First-principles data

KMn3FeO8 (Cm, #8) by r²SCAN+U -> electron mass (along b) 2.5 m_e, electron mass (along a) 4.7 m_e
CsLiNpCl6 (P-31c) by r²SCAN+rVV10 -> electron mass (in the ab plane) 44 m_e
K2LiAgSe2 (Ibam, #72) by r²SCAN+rVV10 -> electron mass (along c) 0.25 m_e, electron mass (along b) 0.26 m_e, electron mass (along a) 0.26 m_e
CsRb2Ca2Br7 (I4/mmm, #139) by r²SCAN+rVV10 -> electron mass (in the ab plane) 0.39 m_e, electron mass (along c) 0.42 m_e
NiCo2O6 (C2/m, #12) by r²SCAN+U+rVV10 -> electron mass (along b) 3.2 m_e, electron mass (at 24° from the normal to the ab plane) 6.8 m_e, electron mass (along [10−1]) 14 m_e
Li2Sr2ZrS5 (C2/m, #12) by r²SCAN -> electron mass (along b) 0.27 m_e, electron mass (at 12° from a) 1.1 m_e, electron mass (at 12° from the normal to the ab plane) 3.0 m_e
RbB3H8 (Cmcm, #63) by r²SCAN -> electron mass (along b) 0.80 m_e, electron mass (along a) 1.1 m_e, electron mass (along c) 4.5 m_e
Yb(BH4)2 (Fddd, #70) by r²SCAN -> electron mass (along b) 0.38 m_e, electron mass (along a) 0.46 m_e, electron mass (along c) 0.93 m_e
SrPrCuSe3 (Pnma) by r²SCAN+rVV10 -> electron mass (along b) 0.34 m_e, electron mass (along a) 0.99 m_e, electron mass (along c) 1.1 m_e
SrAgAlF6 (P-31c, #163) by r²SCAN -> electron mass (in the ab plane) 0.61 m_e, electron mass (along c) 0.66 m_e
Li2TlAsS4 (I-42m, #121) by r²SCAN -> electron mass (in the ab plane) 1.0 m_e, electron mass (along c) 1.1 m_e
CaHfN2 (R-3m, #166) by r²SCAN -> electron mass (in the ab plane) 0.30 m_e, electron mass (along c) 0.32 m_e
Li2CaPuS4 (I-4m2, #119) by r²SCAN -> electron mass (in the ab plane) 21 m_e, electron mass (along c) 13 m_e
PS3F (Pc, #7) by r²SCAN+rVV10 -> electron mass (at 3° from [101]) 1.2 m_e, electron mass (along b) 1.9 m_e, electron mass (at 2° from [10−1]) 8.1 m_e
SrMg3TiN4 (Cm, #8) by r²SCAN -> electron mass (along b) 1.0 m_e, electron mass (at 20° from [101]) 2.4 m_e, electron mass (at 6° from [10−1]) 2.8 m_e
C4H8Cl2GeO2 (C2/c, #15) by r²SCAN+rVV10 -> electron mass (at 3° from a) 0.58 m_e, electron mass (at 3° from the normal to the ab plane) 3.4 m_e, electron mass (along b) 4.5 m_e
alpha-CsSO2F (Pnma, #62) by r²SCAN -> electron mass (along a) 2.5 m_e, electron mass (along b) 7.8 m_e, electron mass (along c) 12 m_e
Cs3KZn2H8 (P-3m1, #164) by r²SCAN -> electron mass (in the ab plane) 0.56 m_e, electron mass (along c) 0.48 m_e
MnSb2O6Se (C2/c, #15) by r²SCAN+U -> electron mass (along b) 0.44 m_e, electron mass (along a) 0.56 m_e, electron mass (normal to the ab plane) 12 m_e
MgSiS3 (P2_1/m, #11) by r²SCAN+rVV10 -> electron mass (along b) 0.17 m_e, electron mass (at 5° from [10−1]) 4.9 m_e, electron mass (at 25° from [101]) 12 m_e
RbAgYBr6 (C2, #5) by r²SCAN+rVV10 -> electron mass (along b) 4.5 m_e, electron mass (at 22° from [101]) 25 m_e
Ba5Cr3O12F (P6_3, #173) by r²SCAN+U -> electron mass (along c) 13 m_e
Sr5Ga6O14 (P21/c) by r²SCAN -> electron mass (along b) 0.37 m_e, electron mass (at 2° from the normal to the bc plane) 0.37 m_e, electron mass (at 2° from c) 0.40 m_e
NaCa2LaSe4 (P2/m) by r²SCAN+rVV10 -> electron mass (along [101]) 0.34 m_e, electron mass (along b) 0.36 m_e, electron mass (along [10−1]) 4.1 m_e
NaLuGeO4 (Pnma, #62) by r²SCAN -> electron mass (along a) 0.41 m_e, electron mass (along c) 0.44 m_e, electron mass (along b) 0.44 m_e
BaSrPb2Br8 (Pmmm, #47) by r²SCAN+rVV10 -> electron mass (along c) 0.30 m_e, electron mass (along a) 0.30 m_e, electron mass (along b) 0.98 m_e
MgZn2S3 (Imm2) by r²SCAN -> electron mass (along a) 0.22 m_e, electron mass (along c) 0.24 m_e, electron mass (along b) 0.25 m_e
LuOBr (R-3m, #166) by r²SCAN+rVV10 -> electron mass (in the ab plane) 0.89 m_e
Cs4PtAs2 (R-3m, #166) by r²SCAN+rVV10 -> electron mass (in the ab plane) 2.7 m_e, electron mass (along c) 1.1 m_e
Li4CrNbW2O12 (P1, #1) by r²SCAN+U -> electron mass (at 7° from b) 0.86 m_e, electron mass (at 8° from the normal to the bc plane) 2.9 m_e, electron mass (at 5° from the normal to the ab plane) 5.2 m_e
Cs2TmLuS4 (P-3m1, #164) by r²SCAN+rVV10 -> electron mass (in the ab plane) 0.44 m_e, electron mass (along c) 0.53 m_e
FrICl6 (R-3m, #166) by r²SCAN+rVV10 -> electron mass (in the ab plane) 1.6 m_e, electron mass (along c) 0.78 m_e